Crystal; Space group; Case; Theory; Remark; Result
Cu2CdSnSe2Te2; Fmm2; -; BEEF-vdW; -; volume 29.0 A^3/atom
orthorhombic Y₂Ir₂Cu; Immm, No. 71; uniaxial strain ε = -4.5% along [010]; GGA-PBEsol; -; "DOS within ~0.2 eV of E_F 0.735 states/eV per atom; strain energy E_s 18.46 meV per atom; uniaxial tensile stress (negative in compression) -6.829 GPa"
tungstenite (tungsten(IV) sulfide); P6₃/mmc, No. 194; ε = +2.25% along [112̄0], all other strain components zero; PET-OMat-S+D3(BJ) (machine-learned potential); -; "strain energy E_s 6.164 meV per atom; uniaxial tensile stress (negative in compression) 4.842 GPa"
trigonal SrCoO₆I; P312, No. 149; at the lattice parameters of SrRhO₆I; r2SCAN meta-GGA; -; softest optical mode frequency at q = 0 (negative if unstable) 115.7 1/cm
orthorhombic NaCd₂GaSe₂S₂; Fmm2, No. 42; -; rev-vdW-DF2; -; volume 26.5 A^3/atom
trigonal MgAgInSn; P3m1, No. 156; -; PET-MAD-S 1.6 (machine-learned potential); -; softest optical mode frequency at q = 0 (negative if unstable) 61.24 1/cm
cubic AuCuSi; F4̄3m, No. 216; -; HSE06 hybrid DFT; doubtful: it includes the strain energy of another functional's geometry; enthalpy of formation 0.06 eV/atom
tetragonal CaPdAl₆; P4/mmm, No. 123; -2.4% (001) biaxial strain; HISS; doubtful; strain energy E_s 7.244 meV per atom
trigonal In₆P₃AsSb₂; P3m1, No. 156; uniaxial strain ε = -0.5% along [11̄00]; r2SCAN meta-GGA; -; "strain energy E_s 0.094 meV per atom; uniaxial tensile stress (negative in compression) -0.284 GPa"
Ca2O5I; C2; -; r2SCAN meta-GGA; -; volume 16.0 A^3/atom
rhombohedral C₃GeSi₆; R3m, No. 160; -; r2SCAN meta-GGA; without LO-TO splitting; ω_max(Γ) 773 1/cm
AlBN2; P-4m2; at 10 GPa; GGA-PBEsol; -; "softest optical mode frequency at q = 0 (negative if unstable) 424.6 1/cm; average κ_L at 300 K 169.9 W m⁻¹ K⁻¹; κ_L perpendicular to c at 300 K 181.1 W m⁻¹ K⁻¹; lattice contribution to the c-axis thermal conductivity at 300 K 147.6 W m⁻¹ K⁻¹; direction-averaged lattice contribution to the thermal conductivity at 300 K with every element isotopically pure 174.0 W m⁻¹ K⁻¹"
tetragonal strontium thioaluminate; I422, No. 97; -0.8% (110) biaxial strain; DFT-LDA; -; "strain energy E_s 1.035 meV per atom; average in-plane stress (tensile positive) -0.881 GPa"
rhombohedral MgHg₂Zn₄O₇; R3m, No. 160; -; MACE-MPA-0 (machine-learned potential); -; softest optical mode frequency at q = 0 (negative if unstable) 15.03 1/cm
InGaAlP3; P3m1; -; M06-2X; -; calculated minimum direct energy gap 4.608 eV
cubic Ir₂Si; Fm3̄m, No. 225; -; r2SCAN meta-GGA; -; enthalpy of formation -0.53 eV/atom